{"formula": "Li2Mg2BN3", "sg": "P-4m2", "xc": "DFT (r2SCAN)", "V/N [Å^3/atom]": 12}
{"formula": "TaCsI6", "sg": "P-31c", "xc": "hybrid DFT (HSE06)", "calculated E_gap [eV]": 1.8}
{"formula": "OsWTa", "sg": "P4mm", "xc": "DFT (r2SCAN)", "magnetic moment per atom [Bohr magnetons per atom]": 0.0}
{"formula": "Fe3Sr2O6Te", "sg": "I4/mmm", "xc": "DFT (r2SCAN)", "V/N [Å^3/atom]": 20}
{"formula": "Ni3O4", "sg": "C2/m", "xc": "r2SCAN+U", "mass per unit volume [g/cc]": 5.83, "formation energy ΔEcp relative to the most competing phases [meV/atom]": 56, "electronic density of states at the Fermi level N(EF) [per eV per atom]": 0.12}
{"formula": "SrOHF", "sg": "Pnma", "xc": "DFT (r2SCAN)", "ε∞ (r2SCAN)": 2.63}
{"formula": "ZnLu2BaO5", "sg": "Pmmn", "xc": "hybrid DFT (HSE06)", "calculated E_gap [eV]": 4.2}
{"formula": "Nb3CsSe6", "sg": "P6_322", "xc": "DFT (r2SCAN)", "V/N [Å^3/atom]": 30}
{"formula": "TlTaOI4", "sg": "C2", "xc": "r2SCAN+rVV10", "mass per unit volume [g/cc]": 6.75, "formation energy ΔEcp relative to the most competing phases [meV/atom]": 0, "cohesive energy Ec [eV per atom]": 3.88}
{"formula": "Co6TiGe6", "sg": "P6/mmm", "xc": "DFT (r2SCAN)", "discrepancy between the Co d states below the Fermi level and those of Pd [eV]": 0.46}
{"formula": "AsHBr2", "sg": "P2_1", "xc": "rVV10", "ΔEf [eV per atom]": -0.3}
{"formula": "BaLuO4B", "sg": "P-6", "xc": "DFT (r2SCAN)", "mass per unit volume [g/cc]": 6.40, "cohesive energy Ec [eV per atom]": 6.68}
{"formula": "PdK2Te2", "sg": "Immm", "xc": "hybrid DFT (HSE06)", "calculated lowest direct bandgap [eV]": 1.93}
{"formula": "CuLi3S4", "sg": "I-42m", "xc": "r2SCANh", "calculated E_gap [eV]": 2.3}
{"formula": "CsAgB2Se4", "sg": "Ima2", "xc": "hybrid DFT (HSE06)", "calculated E_gap [eV]": 2.5}
{"formula": "ZnCu2SiTe4", "sg": "I-42m", "xc": "HSE06+D3", "magnetic moment per atom [Bohr magnetons per atom]": 0.0}